Computed values

Task: estimate the DD-r2SCANH with spin-orbit coupling result for LaNb7O12 (P21/c).
Answer: smallest vertical gap relative to the band gap Eg, both from DD-r2SCANH 0.00 eV

Q: What does DD-r2SCANH with spin-orbit coupling give for Zn2InPN4 (Pmn21)?
A: The smallest vertical gap relative to the band gap Eg, both from DD-r2SCANH is 0.01 eV.

Task: estimate the DD-r2SCANH with spin-orbit coupling result for InAlO3 (R-3).
Answer: smallest vertical gap relative to the band gap Eg, both from DD-r2SCANH 0.20 eV

Task: estimate the DD-r2SCANH with spin-orbit coupling result for Sc2SnO5 (Amm2).
Answer: smallest vertical gap relative to the band gap Eg, both from DD-r2SCANH 0.02 eV

Q: What does DD-r2SCANH with spin-orbit coupling give for CaGeTe2 (R-3m)?
A: The smallest vertical gap relative to the band gap Eg, both from DD-r2SCANH is 0.00 eV.

Task: estimate the DD-r2SCANH with spin-orbit coupling result for Ag2MgSiTe4 (I-4).
Answer: smallest vertical gap relative to the band gap Eg, both from DD-r2SCANH 0.00 eV

Q: What does DD-r2SCANH with spin-orbit coupling give for BaMgF4 (Cmc21)?
A: The smallest vertical gap relative to the band gap Eg, both from DD-r2SCANH is 0.00 eV.

Task: estimate the DD-r2SCANH with spin-orbit coupling result for Li2CaGeO4 (I-42m).
Answer: smallest vertical gap relative to the band gap Eg, both from DD-r2SCANH 0.02 eV

Task: estimate the DD-r2SCANH with spin-orbit coupling result for In2Ti2O7 (C2/m).
Answer: smallest vertical gap relative to the band gap Eg, both from DD-r2SCANH 0.01 eV

Task: estimate the DD-r2SCANH with spin-orbit coupling result for InGa3O6 (Cm).
Answer: smallest vertical gap relative to the band gap Eg, both from DD-r2SCANH 0.06 eV

Task: estimate the DD-r2SCANH with spin-orbit coupling result for Ca3ZnO4 (P4/mmm).
Answer: smallest vertical gap relative to the band gap Eg, both from DD-r2SCANH 0.30 eV

Task: estimate the DD-r2SCANH with spin-orbit coupling result for Hf2Se3S3 (Pm).
Answer: smallest vertical gap relative to the band gap Eg, both from DD-r2SCANH 0.12 eV

Task: estimate the DD-r2SCANH with spin-orbit coupling result for La6MoO12 (R-3).
Answer: smallest vertical gap relative to the band gap Eg, both from DD-r2SCANH 0.03 eV

Task: estimate the DD-r2SCANH with spin-orbit coupling result for 4H-CdTe.
Answer: smallest vertical gap relative to the band gap Eg, both from DD-r2SCANH 0.00 eV

Task: estimate the DD-r2SCANH with spin-orbit coupling result for BaCaTi2O6 (I4mm).
Answer: smallest vertical gap relative to the band gap Eg, both from DD-r2SCANH 0.00 eV

Q: What does DD-r2SCANH with spin-orbit coupling give for InGa2Te3 (C2/m)?
A: The smallest vertical gap relative to the band gap Eg, both from DD-r2SCANH is 0.02 eV.

Q: What does DD-r2SCANH with spin-orbit coupling give for Mg4HgS5 (R3m)?
A: The smallest vertical gap relative to the band gap Eg, both from DD-r2SCANH is 0.00 eV.

Task: estimate the DD-r2SCANH with spin-orbit coupling result for ZnAlPSe (Pmm2).
Answer: smallest vertical gap relative to the band gap Eg, both from DD-r2SCANH 0.48 eV

Task: estimate the DD-r2SCANH with spin-orbit coupling result for double perovskite Sr2AlNbO6.
Answer: smallest vertical gap relative to the band gap Eg, both from DD-r2SCANH 0.00 eV

Task: estimate the DD-r2SCANH with spin-orbit coupling result for Cu2ZnSiSeS3 (Pc).
Answer: smallest vertical gap relative to the band gap Eg, both from DD-r2SCANH 0.00 eV

Task: estimate the DD-r2SCANH with spin-orbit coupling result for Cs2ZnSnTe4 (I-42m).
Answer: smallest vertical gap relative to the band gap Eg, both from DD-r2SCANH 0.80 eV

Task: estimate the DD-r2SCANH with spin-orbit coupling result for KInW2O8 (P-3m1).
Answer: smallest vertical gap relative to the band gap Eg, both from DD-r2SCANH 0.05 eV

Q: What does DD-r2SCANH with spin-orbit coupling give for Ba4Ga4SnSe12 (P-421c)?
A: The smallest vertical gap relative to the band gap Eg, both from DD-r2SCANH is 0.00 eV.

Task: estimate the DD-r2SCANH with spin-orbit coupling result for Na3GaS3 (P21/c).
Answer: smallest vertical gap relative to the band gap Eg, both from DD-r2SCANH 0.04 eV